First-principles data

[RPBE//r2SCAN+rVV10] clean Cu(111), inhibitor layer of pentanenitrile (bound by BuCN → C5H8N* + ½ H2), surface cell area 1.48 nm² (remark: r2SCAN+rVV10 missed its lab check on layers' densities and losses; this layer may not form): reaction energy per added molecule (from 0 to 0.7 per nm²) = 1.43 eV, reaction energy per added molecule (from 0.7 to 1.3 per nm²) = 1.35 eV, reaction energy per added molecule (from 1.3 to 2 per nm²) = 1.49 eV, reaction energy per added molecule (from 2 to 2.7 per nm²) = 1.43 eV, reaction energy per added molecule (from 2.7 to 3.4 per nm²) = 1.41 eV, reaction energy per added molecule (from 3.4 to 4 per nm²) = 1.67 eV
[rev-vdW-DF2] bare α-Al2O3(0001) slab, ordered monolayer of the carboxylic acid C12H22O2 (R-COOH → RCOO* + H*, R = undec-10-enyl, H* on a surface anion) (remark: not checked against measurements; a small difference, which magnifies errors): reaction energy per added molecule (on going from 2.56 to 3.41 per nm², negative if favourable) = -3.4 eV, reaction energy per added molecule (on going from 3.41 to 5.11 per nm², negative if favourable) = -2.7 eV